Calculated properties

Q: What does optB88-vdW//rev-vdW-DF2 give for the reaction cyclo[C(C)CHCHCHCH]* → CHCHC(C)CHCH* on Si-terminated HfSi(210) (axes b < c < a) (remark: not checked against measurements)?
A: The reaction energy for separately adsorbed reactants and products is 0.57 eV.

Task: estimate the DFT-r2SCAN result for an In atom (bonded to 5 O and 1 H; to 6 O without the defect; 1.90 Å from the defect) at an O vacancy with one H 3.8 Å away (charge -1; as H on metal; the missing O was bonded to 3 In and 1 Zn; the metals nearest to the vacant site are Zn at 1.8 Å, In at 1.8 Å, In at 2.2 Å, Zn at 2.9 Å and In at 3.2 Å) in amorphous In-Zn oxide (In:Zn = 2:1) (remark: not checked against measurements; a learned potential made the glass; it may ionize in a larger cell; metals trap two of the electrons, and in HSE06 such forms are almost never as stable as charge +1; without the cell's charged background, about 0.2 eV higher per unit of positive charge; with the core hole its sign may differ).
Answer: initial-state In 1s binding energy relative to the average for indium in the defect-free film 0.35 eV and initial-state In 1s core-level shift (CLS) from the same atom's binding energy in the pristine structure 0.29 eV